At the r²SCAN level, the recoil ejection of GeF from the surface of initially clean Ge(100)-p(2×2) (asymmetric dimers) with 6.3 F/nm² added (outward momentum normal to the surface imparted to the entire GeF moiety, attached via 3 Ge–Ge bonds with its Ge lying 1.64 Å beneath the topmost atom, 1.28 nm² simulation cell, 0 K) (remark: Bader's method divides the host's own bonds unreliably) shows a Bader charge of the kicked Ge (before the kick) of 0.66 e and a mean Bader charge of the Ge bonded to it (before the kick) of 0.20 e.
According to G0W0@ωB97X-D3(BJ)//ωB97X-D3(BJ), gaseous SiMe3Cl (name: chlorotrimethylsilane) (remark: not checked against measurements) has a binding energy of occupied level 8 (counted from the highest, with levels of like energy grouped) of 22.4 eV, a binding energy of occupied level 9 (counted from the highest, with levels of like energy grouped) of 23.2 eV and a binding energy of occupied level 10 (counted from the highest, with levels of like energy grouped) of 24.9 eV.
At the r2SCAN+rVV10 level, h-BN-like Zn₀.₆₇Mg₀.₃₃O with 12.5% La and 6.25% compensating vacancies on the cation sublattice, constrained to be planar (stress-free, Zn₂₃Mg₁₆La₆O₄₈ SQS supercell, one configuration) shows a volume per cation site of 23.89 Å³ and a c/a ratio of 1.287.
According to harmonic transition-state theory on RPBE//rev-vdW-DF2, the elementary step TaI₅* → TaI₄* + I* on the I-precovered (6.5 per nm²) Si-terminated TaSi₂(101̄2) surface (surface cell area 1.53 nm²) (remark: the surface itself rearranges; the search may have missed a lower arrangement of the layer; the barrier may be too low, as DFT didn't follow the whole path; may be too fast, as any rise to the separated fragments isn't counted) has a log10 of the reaction probability per collision from the gas (300 °C, if the layer doesn't block it) of -18.6.
According to PBEsol, Ni_5/RuO₂(110) (clean surface) (most stable structure located, not reacted with the substrate) (remark: the same calculation in r2SCAN+rVV10 missed its lab check; includes a change of the slab's own moment; the slab's magnetism may be an artefact) has a binding energy per atom against isolated adatoms (positive if bound) of 0.78 eV.
At the r2SCAN+rVV10 level, the reaction Zr* + 4 F* + 3 HI(g) → ZrFI3(g) + 3 HF(g) at the added Zr atom (originally bonded to 6 F) on β-ZrF₄(100) carrying one extra ZrF₄ formula unit (1.54 nm² surface cell) (remark: this method missed its lab check on which materials etch) shows an overall reaction energy per atom removed of 2.92 eV.
According to r2SCAN-D4//ωB97X-D3(BJ), gaseous Ni((CH3)3CNH)(acac) (acac: acetylacetonate) (remark: the singlet is spin-contaminated, so the true gap may be twice this) has an energy of the singlet relative to the triplet of 22.5 kJ/mol.
At the r2SCAN+rVV10 level, polar orthorhombic (Pca21) Hf0.5Zr0.5O2 with Mg on 6.25% of the cation sites and W on 6.25% of the cation sites (stress-free, one quasi-random Hf14Zr14Mg2W2O64 cell, uniform polarization reversal with the polar and spacer layers swapping roles) (remark: this method missed its lab check; another path to the same state is lower; real films switch at far lower fields) shows an intrinsic coercive field from the path's steepest slope (forward) of 12.2 MV/cm and an intrinsic coercive field from the path's steepest slope (backward) of 11.9 MV/cm.
According to r2SCAN+rVV10, the band of the antisymmetric Si-O stretch of O bonded to two Si (one mode per cell) at the reacting site after the step O-H* + SiMe2(NMe2)2 → O-SiMe(NMe2)2* + CH4 on α-cristobalite SiO2(101) with 4.9 single silanols per nm² (1.6 nm² cell) (remark: the product may have lower forms) has a mean length of the stretching bonds of 1.617 Å, a Cartesian force constant between the bond's two atoms (along the bond) of 26.4 eV/Å² and a share of the named motion in the band of 77 %.
According to rev-vdW-DF2//r2SCAN+rVV10, a neutral B atom on In's site in clean InP(110) (1.47 nm² cell) (remark: r2SCAN+rVV10 missed its lab check) has a segregation energy from the sixth atomic layer to the top atomic layer (negative if favourable) of -0.37 eV, a segregation energy from the sixth atomic layer to the second atomic layer (negative if favourable) of -0.29 eV, a segregation energy from the sixth atomic layer to the third atomic layer (negative if favourable) of -0.11 eV and a segregation energy from the sixth atomic layer to the fourth atomic layer (negative if favourable) of -0.05 eV.
At the HSE06-D3(BJ)//r2SCAN+rVV10 level, the reaction GeH4(g) + H* → GeH3* + H2(g) (exchange with a surface group; the molecule's Ge atom gives one of its own H atoms to the leaving group, and takes the surface's) at a surface N atom on H-covered AlN(0001̄) surface (θ(H) = 3/4 of atop sites, 1.00 nm² surface cell) (remark: its k-points omit Γ, so the gap may be too wide) shows a computed gap of the thin slab with its surface states (before the step) of 4.11 eV, a highest occupied level of the slab (before the step, relative to vacuum) of -4.78 eV, a lowest unoccupied level of the slab (before the step, relative to vacuum) of -0.67 eV, a computed gap of the thin slab with its surface states (after the step, with any gaseous product gone) of 4.19 eV, a highest occupied level of the slab (after the step, with any gaseous product gone, relative to vacuum) of -4.95 eV and a lowest unoccupied level of the slab (after the step, with any gaseous product gone, relative to vacuum) of -0.77 eV.
At the r2SCAN+rVV10 on r2SCAN geometries level, the recoil ejection of Cl from the surface of monoclinic ZrO₂(1̄11), initially bare, with O replaced by 2 Cl at 0.8 per nm² (PKA: Cl with 2 Cl–Zr bonds to the surface, depth from topmost atom: 0.16 Å, direction: outward normal, cell: 1.33 nm², temperature: 0 K) (remark: not checked against measurements) shows a frozen-atom removal energy (to take neutral Cl far away with every atom frozen) of 5.62 eV.
According to LAK on r2SCAN geometries, N-doped ZnTe (F-43m, 6.25% of Te sites substituted, 1.1×10²¹ cm⁻³) (periodically arranged neutral impurities, cell dimensions from r2SCAN+rVV10 for the undoped crystal, no spin-orbit interaction) (remark: the same calculation in HSE06 missed its lab check) has a rise of the absorption edge of -0.209 eV, an optical effective mass of the holes of 0.592 m_e and a unscreened plasma energy of 1.61 eV.
At the r²SCAN level, Mg on Ga's site next to Mn on Ga's site in wurtzite GaN [P63mc] (in its lowest form at each charge) (remark: not checked against measurements) shows a transition level above valence band (0/-1) of 1.26 eV, a pressure coefficient of the transition level's height above the valence band (0/-1) of 12 meV/GPa and a pressure coefficient of the transition level's depth below the conduction band (0/-1) of 23 meV/GPa.
At the r2SCAN+rVV10 level, initially clean Nb(110) after adsorption of 13.0 S atoms per nm² (0.92 nm² surface cell) (remark: a rebuilt layer, which a real surface needn't reach; from a provisional projection) shows a mean ICOHP of the intact back bonds to Nb before the modification (lifted surface Nb bonded to 1 S of the added atoms) of -1.94 eV and a mean ICOHP of the intact back bonds to Nb after the modification (lifted surface Nb bonded to 1 S of the added atoms) of -1.76 eV.
According to r²SCAN, an In atom (bonded to 6 O; 2.61 Å from the defect) at interstitial H (charge -1; as a hydroxyl; nearest metals In at 2.6 Å, In at 2.7 Å, In at 2.7 Å, In at 2.8 Å and In at 2.9 Å) in amorphous In2O3 (remark: not checked against measurements; a learned potential made the glass; it may ionize in a larger cell; metals trap two of the electrons, and in HSE06 such forms are almost never as stable as charge +1; includes a lasting rearrangement of the glass; without the cell's charged background, about 0.2 eV higher per unit of positive charge; with the core hole its sign may differ) has an initial-state In 1s binding-energy shift (relative to its element's mean in the defect-free film) of -0.47 eV and an initial-state In 1s binding-energy shift (relative to the same atom without the defect) of -0.44 eV.
According to HSE06 ΔSCF on r2SCAN+rVV10 geometries, an O atom (bonded to C, and to Zn of the surface; accepting an H bond from O) of intact adsorbed hexafluoroacetylacetone (enol) on fluorinated w-ZnO(101̄0), 11.9 F nm⁻² (0.75 nm⁻² coverage) (remark: its lab check passed, but had no case like this; the surface is metastable, as it has a lower form; at best metastable, as a reacted form is lower; a bond of the surface opens; less sure, as electrons probably drifted into a level that the hole pulls down) has a core-level O 1s binding energy (from the vacuum level of the adsorbate-free surface, calibrated to one measured line) of 539.52 eV and a core-level O 1s binding-energy shift (relative to the substrate's own line) of 2.28 eV.
According to HISS, Cr(Ti) in rutile titanium(IV) oxide (total spin moment of 0 μB in the +2 charge state and 1 μB in the +1 charge state) (remark: depends on the cell's size; the host itself traps this carrier about as well; this method missed its lab check) has a transition level above valence band (+2/+1) of 0.40 eV and a transition level below conduction band (+2/+1) of 3.76 eV.
At the r²SCAN level, V_O containing one H in amorphous Ga_1Sn_2Zn_4O_x (averaged over sites) (remark: a learned potential made the glass; not checked against measurements) shows a lowest single-hop barrier (charge +1, from H on metal to a hydroxyl) of 1.35 eV and a lowest single-hop barrier (charge +1, H moves among the metals) of 1.49 eV.
At the PBEsol level, Sb_5/Si(100)-p(2×2), clean, asymmetric dimers (most stable structure located, not reacted with the substrate) (remark: the same calculation in r2SCAN+rVV10 missed its lab check; the intact adatom is only metastable) shows a binding energy per atom against isolated adatoms (positive if bound) of 0.28 eV and an energy to detach one atom as an isolated adatom of -0.51 eV.
According to HSE06 on r2SCAN geometries, the recoil ejection of Zn from the surface of bare zinc-blende ZnS(110) (PKA: Zn with 3 Zn–S bonds to the surface, depth from topmost atom: 0.56 Å, direction: outward normal, cell: 1.22 nm², temperature: 0 K) (remark: not checked against measurements) has a frozen-atom removal energy (to take neutral Zn far away with every atom frozen) of 5.36 eV.
According to r2SCAN on HSE06 geometries, a nearest-neighbor Fe(Ga)–Li(Ga) pair in β-gallium sesquioxide [No. 12] (charge -2, spin 5/2, on the Ga site with 6 O at a mean 2.00 Å and the Ga site with 6 O at a mean 2.00 Å, about C1 symmetry, nucleus: Ga with 4 O at 1.79 to 1.88 Å, 3.23 Å from the atom with the most spin) (remark: the isotropic part lacks core polarization; in a test radical the isotropic part was over 25% off the all-electron value) has an isotropic ⁶⁹Ga hyperfine coupling a of 17.5 MHz and an axial ⁶⁹Ga hyperfine coupling b (A∥ = a + 2b) of 1.28 MHz.
At the LAK on r2SCAN geometries level, an In atom (bonded to 5 O; to 4 O without the defect; 2.49 Å from the defect) at an O vacancy (charge +2; the missing O was bonded to 2 In and 1 Ga; nearest metals Ga at 2.0 Å, In at 2.2 Å, In at 2.5 Å, Ga at 3.3 Å and Zn at 3.6 Å) in amorphous indium gallium zinc oxide with an atomic ratio of In:Ga:Zn = 2:1:2 (remark: such values missed their lab check, which had only other elements; a learned potential made the glass; includes a lasting rearrangement of the glass; the sign means little, as η is near 1) shows a quadrupole coupling C_Q of ¹¹⁵In of 277 MHz.
At the r2SCAN on r2SCAN+rVV10 geometries level, N substituting for O at the head-to-tail 90° (101) domain wall in tetragonal PbTiO₃ (q = -1, defect at (x, y, z) = (0.5, 0.5, 0) in the nonpolar parent cell, 1 defect/89 Å² of DW) (remark: not checked against measurements; the periodic cell distorts the wall's potential step; uncorrected for its images' field, which can attract the wall; a lower bound) shows a highest overall climb for the wall to pass the defect (easier direction) of 0.109 eV and a highest overall climb for the wall to pass the defect (harder direction) of 0.118 eV.
At the transition-state theory on RPBE with r2SCAN+rVV10's prefactor level, a lone Mn ad-atom on Ag(100) (remark: the same calculation in r2SCAN+rVV10 missed its lab check on barriers; the prefactor is assumed, and may be tenfold off) shows a rate per path of exchange with a surface atom (25 °C) of 7.8e+06 s⁻¹, a rate per path of exchange with a surface atom (100 °C) of 1.1e+08 s⁻¹, a rate per path of exchange with a surface atom (250 °C) of 2e+09 s⁻¹ and a rate per path of exchange with a surface atom (400 °C) of 1.1e+10 s⁻¹.
At the HSE06 level, a nearest-neighbor As(C)–Be(C) pair in diamond (carbon) (most stable geometry for each charge state) shows a transition level above valence band (0/-1) of 2.14 eV, a pressure coefficient of the transition level's height above the valence band (0/-1) of 7 meV/GPa and a pressure coefficient of the transition level's depth below the conduction band (0/-1) of -1 meV/GPa.
At the ωB97M-V/C-PCM//B3LYP-D4 with no outer waters level, the formation of [Sb(H₃SiO₄)(OH)₅]⁻ and H₂O from [Sb(OH)₆]⁻ and H₄SiO₄ in aqueous media (ligand, in any protonation state: silicate) (remark: not checked against measurements, and ωB97M-V/SMD's mean absolute error on binding constants is 9.3 log units) shows a log10 of the equilibrium constant at 25 °C of 3.8.
According to PBE0-D3(BJ)//ωB97X-D3(BJ), gaseous FeO (name: iron monoxide) has an adiabatic electron affinity of 1.38 eV.
At the BEEF-vdW on rev-vdW-DF2 geometries level, an ordered monolayer of the phosphonic acid C10H6F17O3P (R-PO(OH)2 → RPO3H* + ½ H2, R = 1H,1H,2H,2H-perfluorodecyl) on adsorbate-free Al(111) surface (remark: this kind of calculation missed its lab check) shows a packing density with the lowest energy per molecule (out of 2.42, 2.9 and 3.63) of 2.90 molecules/nm².
According to r2SCAN on r2SCAN+rVV10 geometries, hexagonal MoTe₂ (2H, P63/mmc) with 6.25% N occupancy of the Te site (1.6×10²¹ N atoms/cm³) (layered bulk crystal, periodic neutral dopants, pristine r2SCAN+rVV10 cell, no SOC) (remark: not checked against measurements) has a computed mean energy of the second-lowest impurity band in the gap (above the valence band edge) of 1.10 eV, a computed bottom of the second-lowest impurity band in the gap (above the valence band edge) of 0.79 eV, a computed top of the second-lowest impurity band in the gap (above the valence band edge) of 1.27 eV, a filling of the second-lowest impurity band in the gap of 0.0 %, a share on N of the second-lowest impurity band in the gap of 0.0 % and a share on N's neighbors of the second-lowest impurity band in the gap of 77 %.
According to rev-vdW-DF2, an ordered monolayer of the phosphonic acid C18H39O3P (R-PO(OH)2 → RPO3H* + ½ H2, R = octadecyl) on bare Ti(0001) (4.49 molecules per nm², 1 per cell) (remark: this kind of calculation missed its lab check; r2SCAN+rVV10's magnetism here may be an artefact; such tilts were far too large; without spin, though the layer may be magnetic) has a tilt of the tails from the surface normal of 40 degrees.
At the harmonic transition-state theory on rev-vdW-DF2 level, the reaction Ru(chd)(CO)3* → Ru(cyclo[CH2CHCHCHCHCH])(CO)3* + H* on Ru(10-11) (chd: 1,3-cyclohexadiene) (remark: this method missed its lab check on barriers; an adsorbate's ring lies on the surface, and has nearly left its metal) shows a log10 of the backward rate constant in s⁻¹ (300 °C, per site at unit coverages) of 3.1.